dicalcium ferrite [Ima2, no. 46] by r²SCAN+U => spontaneous polarization 40.6 μC/cm2, upper limit of the energy barrier to polarisation reversal 71.8 meV atom⁻¹, potential-well depth of the polar phase (upper limit) 71.8 meV atom⁻¹, upper limit on the intrinsic ferroelectric switching field E_sw 36.2 MV/cm, excess energy of the non-polar reference phase over the polar crystal 71.8 meV atom⁻¹
Sn3S4 [C2/m] by r²SCAN+rVV10 and r²SCAN => electron–LO-phonon coupling constant α_e 0.629, conduction-band polaron binding energy 16 meV, electron effective mass including polaronic renormalisation 0.23 m0, hole Fröhlich parameter α_h 0.741, binding energy E_pol of a hole polaron 19 meV, m_pol (holes) 0.34 m0
NiAs-type nickel bismuthide by DFT (r2SCAN) => phonon energy ħω below which 50% of the resistivity ρ(77 K) arises 10 meV
Cs₂MgH₄ [Pnma, no. 62] by DFT (r2SCAN) => average on-site force constant of Cs 23 N/m, average on-site force constant of Mg 135 N/m, average on-site force constant of H 41 N/m
InCr₃S₅ [C2/m, no. 12] by DFT (r2SCAN) => formation energy per atom -0.95 eV atom⁻¹
BeCdSn₂As₄ [I4̄, no. 82] by r²SCAN+rVV10 and r²SCAN => highest longitudinal piezoelectric constant e 0.04 C/m2, piezoelectric coefficient d_33 maximized over crystal orientation 0.5 pC/N, max. piezo charge constant d (shear mode) 1.9 pC/N, hydrostatic charge coefficient d_h (absolute value) 0.0 pC/N, max. longitudinal piezo voltage constant g 4.0 mV m/N, largest electromechanical coupling k_t² 0.0 %
MgCd₄O₅ [I4̄, no. 82] by DFT (r2SCAN) => mean ε_∞ 5.20, isotropic average of the static dielectric tensor 10.0, average polar optical phonon (POP) energy 57 meV, mean energy of the phonon modes ⟨E_ph⟩ 35 meV
(H₃O)Cl·2H₂O [Cc, no. 9] by r²SCAN+rVV10 => energy above the convex hull 0.0 meV atom⁻¹, cohesive energy (E_coh) 3.42 eV atom⁻¹, density 1.48 g cm⁻³
orthorhombic CaZrO3 [Pnma] by DFT (r2SCAN) => peak center of the strongest Raman line 435 cm^-1, Raman peak area percent (strongest line) 15, scattering efficiency of the most intense Raman band 41 ×10⁻⁹ per cm per sr, Raman scattering efficiency dS/dΩ summed over all modes 280 ×10⁻⁹ per cm per sr, mean ε_∞ 4.27
SnO(SO₄) [C2/c, no. 15] by DFT (r2SCAN) => Sn-projected ⟨ω_ph⟩ 196 cm^-1, S-projected ⟨ω_ph⟩ 693 cm^-1, O-projected ⟨ω_ph⟩ 506 cm^-1
CaBi₂O₄ [C2/m, no. 12] by DFT (r2SCAN) (remark: without LO-TO splitting) => maximum zone-center phonon frequency (no LO-TO splitting) 517 cm^-1
ZnO [R3m] by DFT (r2SCAN) => rms displacement of Zn along c at 298 K 0.090 Å, u_rms of Zn perpendicular to c at 298 K 0.088 Å, rms displacement of O along c at 298 K 0.087 Å, u_rms of O perpendicular to c at 298 K 0.085 Å
CrSnRuO₆ [P4₂nm, no. 102] by PBEsol+U => strongest IR peak position 481 cm^-1, integrated intensity of the strongest infrared absorption band 3684 km/mol, sum of infrared (IR) band intensities 11043 km/mol, highest infrared-active longitudinal optical mode frequency 721 cm^-1
CaNb₂O₃(PO₄)₂ [C2/c, no. 15], absolute temperature 600 K by DFT (r2SCAN) => phonon thermal conductivity in the a direction inside one 100 nm grain 2.1 W/m-K, intragranular κ_lat along the b axis (grain size 100 nm) 1.5 W/m-K, c-axis lattice thermal conductivity of a single 100 nm grain 1.9 W/m-K
K₃CeY₂Se₆ [C2/m, no. 12], absolute temperature 600 K by r²SCAN+rVV10 => median group speed of heat-carrying modes in the direction of poorest heat conduction 0.97 km/s, τ_median of heat carriers along the axis of smallest κ 5.0 ps
tetragonal copper manganese arsenide [P4/nmm, no. 129] by DFT (PBEsol) => ħω_p for each spin channel 1.9 eV, DOS at E_F per spin channel 0.15 per eV per atom, spin-resolved e–ph coupling parameter, either spin 0.24, transport EPC parameter in each spin channel 0.24